First-principles data

formula & space group & system & functional & result \\
\hline
L12 Pt3Pb & Pm-3m & - & WC & density of states within about 0.2 eV of the Fermi level 0.308 states/eV per atom; mean Fermi velocity 2.901 10⁵ m/s \\
Ta2Se5 & Cmmm & - & HISS & density of states within about 0.2 eV of the Fermi level 0.316 states/eV per atom \\
Zr$_2$NbIr & Ama2 & on the lattice of Ta2NbIr & r2SCAN+D3(BJ)-ATM & density of states within about 0.2 eV of the Fermi level 0.803 states/eV per atom \\
AlAsSiO & P4/nmm & - & HSE & density of states within about 0.2 eV of the Fermi level 0.138 states/eV per atom \\